With GFN1-xTB (tight binding), we obtain for rhombohedral Bi2InTe4 (space group R-3m, no. 166) (R-3m-type order, 20% pairs of dissimilar atoms) (remark: doubtful: it includes the strain energy of another functional's geometry) an E_rel (reference: R-3m ordering, 40% unlike pairs) of 66.86 meV per atom. With PET-OMat-S (machine-learned potential), we obtain for SrBi2S4 (space group R-3m) (R-3m order with 20% unlike pairs) (remark: doubtful: it includes the strain energy of another functional's geometry) an E_rel (reference: R-3m ordering, 40% unlike pairs) of 184.1 meV per atom. With PBEsol0, we obtain for rhombohedral SiSb2Te4 (space group R3m, no. 160) (R3m-type order, 30% pairs of dissimilar atoms) (remark: doubtful: it includes the strain energy of another functional's geometry) an E_rel (reference: R-3m ordering, 40% unlike pairs) of 1.366 meV per atom. With GGA-PBEsol, we obtain for Ca4As2HBr (space group R3m) (R3m order with 30% unlike pairs) (remark: doubtful: the cell's symmetry or starting geometry may have kept it from a lower structure) an E_rel (reference: R-3m ordering, 40% unlike pairs) of 105.2 meV per atom.